Computed values

[r²SCAN+rVV10] bare AlN(10-10), surface Al atom (bonded to 3 N, and to N of the adsorbate; level with the adsorbate-free surface's top heavy atom; one of 2 alike) beside reacted HfCp(NMe2)3 (split into C9H17HfN2 (on Al and N) and C2H6N (on Al)), coverage 0.59 per nm² (remark: other products may be lower): minimum Al–N bond length = 1.84 angstrom, Al-N bond length (max) = 1.91 angstrom, Al–N bond length to the adsorbate = 1.95 angstrom